{"compound": "(OH + H)/Si(100)-(2×1) (one pair per dimer, all OH on one side of the row)", "system": "surface O atom (bonded to H and Si, and to Ta of the adsorbate; donating an H bond to O; 0.1 Å below the adsorbate-free surface's top heavy atom) beside intact adsorbed TaCl5, coverage 0.85 per nm²", "method": "r2SCAN ΔSCF on r2SCAN+rVV10 geometries", "remark": "its lab check passed, but had no case like this", "core-level O 1s binding energy (from the vacuum level of the adsorbate-free surface, calibrated to one measured line) [eV]": 537.26}
{"compound": "α-cristobalite SiO2(101) with 4.9 single silanols per nm²", "system": "surface O atom (bonded to Si, and to Hf of the adsorbate; 0.4 Å below the adsorbate-free surface's top heavy atom) beside the adsorbed product of the step O-Hf(C5H5)(NMe2)(OH)* + H2O → O-Hf(C5H5)(OH)2* + HNMe2 (earlier: HfCp(NMe2)3 binds at O-H and loses NMe2 as HNMe2, then H2O replaces the grafted group's NMe2 with OH, releasing HNMe2), coverage 0.61 per nm²", "method": "r2SCAN ΔSCF on r2SCAN+rVV10 geometries", "remark": "its lab check passed, but had no case like this; the product may have lower forms", "core-level O 1s binding energy (from the vacuum level of the adsorbate-free surface, calibrated to one measured line) [eV]": 536.86, "core-level O 1s binding-energy shift (relative to the substrate's own line) [eV]": -1.11, "initial-state part of the O 1s shift (relative to the substrate's own line) [eV]": -0.50, "final-state (screening) part of the O 1s shift (relative to the substrate's own line) [eV]": -0.61}
{"compound": "gaseous dichlorodioxomolybdenum (MoO2Cl2)", "system": "O atom (bonded to Mo; one of 2 alike), isolated molecule", "method": "RPBE ΔSCF on r2SCAN+rVV10 geometries", "remark": "its lab check passed, but lacked some of these elements", "core-level O 1s binding energy (from the vacuum level, calibrated to one measured line) [eV]": 538.25, "core-level O 1s binding-energy shift (relative to O bonded to 2 H in gaseous H2O) [eV]": -1.65}
{"compound": "amorphous Al2O3 with 7.2 OH per nm²", "system": "surface O atom (bonded to H and Al, and to B of the adsorbate; 0.2 Å below the adsorbate-free surface's top heavy atom) beside intact adsorbed BF3, coverage 0.90 per nm²", "method": "PBEsol ΔSCF on r2SCAN+rVV10 geometries", "remark": "its lab check passed, but had no case like this; one small patch, and a learned potential made the glass; the surface is metastable, as it has a lower form; a bond of the surface opens", "core-level O 1s binding energy (from the vacuum level of the adsorbate-free surface, calibrated to one measured line) [eV]": 538.95, "core-level O 1s binding-energy shift (relative to the substrate's own line) [eV]": 2.90}